First-principles data

Formula; Symmetry; Functional; Energy of mixing from ZrTiO4 and HfTiO4 in the P2/c structure [meV/atom]
HfZrTi₂O₈; #3; PET-OMat-S (machine-learned potential); 0.119